We ran SevenNet-l3i5 (machine-learned potential) on magnesium zinc oxide (MgZn2O3) in Cm and found that its formation energy is -1.84 eV/atom.